DFT results

* rhombohedral Ba3LaNb3O12 (space group R3m): r2SCAN shifted to the HSE06 gap onset of direct absorption at 1 per μm 4.53 eV, calculated onset above band gap 0.29 eV, onset of direct absorption at 10 per μm 4.67 eV, direct absorption at 589 nm 0.00 per μm, efficiency of an ideal solar cell 0.5 μm thick by direct absorption 0.0 %
* Ba2PdZn6Al (space group R-3m): r2SCAN meta-GGA mean Bader charge (Ba) 1.21 e, mean Bader charge (Pd) -0.97 e, mean Bader charge (Zn) -0.31 e, mean Bader charge (Al) 0.39 e
* monoclinic La6CoPd2 (space group P21/c): r2SCAN meta-GGA bulk modulus 34 GPa
* monoclinic Ba2ScPuS6 (space group P21/c): r2SCAN+rVV10 electrons per atom (filled shells, Ba 5p) 6.0, band centre from the valence band top (filled shells, Ba 5p) -11.79 eV, electrons per atom (filled shells, Sc 3d) 1.7, electrons per atom (filled shells, Pu 6d) 2.8, electrons per atom (filled shells, Pu 5f) 5.0, band centre from the valence band top (filled shells, Pu 5f) -1.39 eV
* RbTl2UI8 (space group P-1): r2SCAN+U electrons per atom (filled shells, Rb 4p) 6.0, band centre from the valence band top (filled shells, Rb 4p) -10.55 eV, electrons per atom (filled shells, Tl 6s) 2.0, band centre from the valence band top (filled shells, Tl 6s) -4.14 eV, electrons per atom (filled shells, Tl 6p) 0.9, electrons per atom (filled shells, U 6d) 2.6
* orthorhombic MnPd5Au6 (space group Immm): r2SCAN meta-GGA net magnetic moment 0.00 μB per atom
* rhombohedral La3ZnN (space group R-3c): r2SCAN+rVV10 electrons per atom (filled shells, La 5d) 2.1, band centre from the Fermi level (filled shells, La 5d) -1.64 eV, electrons per atom (filled shells, La 4f) 0.2, band centre from the Fermi level (filled shells, La 4f) -1.93 eV, electrons per atom (filled shells, Zn 3d) 9.9, band centre from the Fermi level (filled shells, Zn 3d) -6.96 eV
* orthorhombic YCo2GeN (space group Cmcm): r2SCAN meta-GGA nearest neighbours (Co–N) 1.81 Å, nearest neighbours (Co–Ge) 2.36 Å, nearest neighbours (Y–N) 2.50 Å
* monoclinic C13H16O5 (space group C2): r2SCAN+rVV10 nearest neighbours (H–O) 0.97 Å, nearest neighbours (C–H) 1.08 Å, nearest neighbours (C–C) 1.39 Å, nearest neighbours (C–O) 1.41 Å
* tetragonal BaAgSe2 (space group P4/mmm): r2SCAN+rVV10 mean Bader basin volume (Ag) 24.1 Å³, mean Bader basin volume (Ba) 27.1 Å³, mean Bader basin volume (Se) 32.3 Å³
* tetragonal OsBe3 (space group I4/mmm): r2SCAN meta-GGA energy above hull 8 meV/atom, cohesive energy 5.20 eV/atom, density 9.54 g/cm³, formation energy with spin-orbit coupling -0.316 eV/atom
* rhombohedral ordered HgTe0.75S0.25 (space group R3m): r2SCAN+rVV10 states at the Fermi level 0.029 per eV per atom
* monoclinic Y3SnTe2 (space group C2/c): HSE06 hybrid DFT calculated band gap with spin-orbit coupling 0.00 eV
* tetragonal Sr2BiFeO6 (space group I4/m): r2SCAN+U sizes of spin moments (with spin-orbit coupling, Fe) 3.94 μB
* triclinic Ca2MnTaO6 (space group P-1): r2SCAN+U bulk modulus 164 GPa
* CaSc4Pt5 (space group P4/mmm): r2SCAN meta-GGA reflectance (450 nm) 33 %, reflectance (550 nm) 57 %, reflectance (633 nm) 65 %, reflectance (650 nm) 66 %
* monoclinic ordered IrGe0.5Si0.5 (space group P21/c): r2SCAN meta-GGA formation energy -0.55 eV per atom
* Sr3Zn2In2 (space group C2/m): r2SCAN meta-GGA resistivity times mean free path along worst axis 52.2 ×10⁻¹⁶ Ω m²
* tetragonal V4W3Fe (space group P4/mmm): r2SCAN meta-GGA plasma frequency 4.94 eV, rms Fermi velocity 5.27 ×10⁵ m/s, resistivity times mean free path 11.3 ×10⁻¹⁶ Ω m², lowest plasma frequency 3.42 eV, highest plasma frequency 5.55 eV, resistivity times mean free path along best axis 9.07 ×10⁻¹⁶ Ω m²
* tetragonal Na4NpS5 (space group I4/m): r2SCAN shifted to the HSE06 gap refractive index at 589 nm (across c) 2.81, refractive index at 589 nm (along c) 2.89
* C10H12ClN3O3S (space group Cc): r2SCAN+rVV10 volume 10.2 Å³ per atom
* orthorhombic HfPd2Zn (space group Pmmn): r2SCAN meta-GGA plasma frequency 4.41 eV, rms Fermi velocity 4.97 ×10⁵ m/s, resistivity times mean free path 14.2 ×10⁻¹⁶ Ω m², lowest plasma frequency 4.09 eV, highest plasma frequency 4.61 eV, resistivity times mean free path along best axis 13.9 ×10⁻¹⁶ Ω m²
* trigonal YAgGa2Al2 (space group P-3m1): r2SCAN meta-GGA mean Bader charge (Y) 1.57 e, mean Bader charge (Ag) -0.71 e, mean Bader charge (Ga) -1.56 e, mean Bader charge (Al) 1.13 e
* tetragonal SrPd3B (space group I4mm): r2SCAN meta-GGA mean Bader charge (Sr) 1.36 e, mean Bader charge (Pd) -0.46 e, mean Bader charge (B) 0.01 e